First-principles data

- hydroxylated α-Al2O3(0001), with 15.3 bridging OH per nm², band of the O-H stretch of OH bonded to Hf (one mode per cell) at the reacting site after the step O-HfCl3* + H2O → O-HfCl2(OH)* + HCl (earlier: HfCl4 binds at O-H and loses Cl as HCl), 1.4 nm² cell: PBEsol (remark: not checked against measurements; the product may have lower forms) absolute IR intensity A per cell (E-field perpendicular to the surface) 42 km/mol
- the gas-phase dissociative electron attachment e⁻ + SnCl4(NCMe) → SnCl3(NCMe)⁻ (as loosely held pieces) + Cl, NCMe: acetonitrile: B2GP-PLYP-D3(BJ)//ωB97X-D3(BJ) (remark: not checked against measurements) Eth (thermochemical, 0 K) -0.87 eV
- dissociation of gaseous Zr(SH) into Zr and SH: CCSD(T)//ωB97X-D3(BJ) (remark: not checked against measurements; a ground state's spin is unsure; an atom's spin-orbit lowering may be too small; the neutral has a lower form) bond dissociation energy at 0 K 3.31 eV
- diamond cubic Si (space group Fd-3m), interstitial Os, charge -1, spin 1/2, about D2d symmetry, nucleus: Si with 4 Si at 2.30 to 2.35 Å, 4.77 Å from the atom with the most spin, mean of 4 alike: DD-PBE0 on HSE06 geometries net unpaired spin inside the atomic Voronoi polyhedron 0.004 electrons
- rutile TiO2 with 2 Ta for Ti and 2 N for O in 8 formula units, lowest arrangement found, stress-free, space group P1, the ideal rutile cell's axes a ≤ b: PBEsol (remark: not checked against measurements; undoped rutile TiO2 comes out much too soft; includes local shifts around the defects) mean Ti polar displacement ⟨ua⟩ 0.036 Å, average polar displacement of Ti along b 0.022 Å, average polar shift of Ti in the c direction 0.057 Å
- thermal ALD of Al3Sc on Al/Sc-terminated Al3Sc(111) from ScCp2Cl, then AlI3, then H2, doses: 10 Pa for 2 s then 100 Pa for 10 s then 100 Pa for 10 s, with 5 s purges: a mean-field microkinetic model on rev-vdW-DF2 (worse than guessing on published processes) (remark: this model missed its lab check; the model has no sink for the precursor's carbon, so any that stays limits growth; etching, with solid C favoured; that may be false, as this functional puts deposition too far uphill; the amount may depend on the film's assumed reach) net growth per cycle (GPC) of Al at 400 °C -11 atoms/nm², net growth per cycle (GPC) of Sc at 400 °C -3.8 atoms/nm²
- Ta_Ti at the 90° head-to-tail (101) DW in tetragonal PbTiO₃, +1 charge state, defect on the (0.5, 0.5, 0.5) site of the nonpolar parent phase's unit cell, one defect for every 89 Å² of wall: HSE06 on r2SCAN+rVV10 geometries (remark: not checked against measurements; the periodic cell distorts the wall's potential step; uncorrected for its images' field, which can attract the wall) defect binding energy at the domain wall, where positive values favour binding 0.090 eV, unsigned energy difference of the defect between the two domains 0.002 eV
- α-cristobalite SiO2(101) with 4.9 single silanols per nm², etch step (*O)3Ge(OH) + HF(g) + H2O(g) → (*O)3GeF + H2O(g) + H2O(g) (HF replacing OH, with H2O as the proton's relay; Ge in place of the reacting Si atom), 1.63 nm² cell: transition-state theory on rev-vdW-DF2//r2SCAN+rVV10 (remark: r2SCAN+rVV10 missed its lab check on barriers; a lower path may exist; the products lie above the transition state) log₁₀[k(25 °C)/s⁻¹] for reaction from the adsorbed complex 0.8, log₁₀[k(250 °C)/s⁻¹] for reaction from the adsorbed complex 5.6, log₁₀[k(600 °C)/s⁻¹] for reaction from the adsorbed complex 8.1